DFT results

MS-PBEl run on TaWSSe3 (space group P-3m1), I-on-Se substitution (site 2 of 3), 1 in every 18 substituted (remark: doubtful: it includes the strain energy of another functional's geometry) finished: ΔE_sub = 0.61 eV
HSE06 run on Y3IrPd2Al3 (space group P31m) finished: electronic density of states near the Fermi level (within about 0.4 eV) = 0.537 states/eV per atom
HSE06 run on Rb2TiF5 (space group Immm), (0 1 0) facet, 12.6 Å thick film finished: net magnetic moment μ = 0.12 μ_B/atom
r2SCAN run on NaSr2LaS4 (space group P2/m), neutral Na antisite on the La site, 32-site supercell finished: mean radial shift ⟨Δr⟩ of the defect's first neighbours (negative if inward) = 0.098 Å, maximum change in position of a host atom = 0.110 Å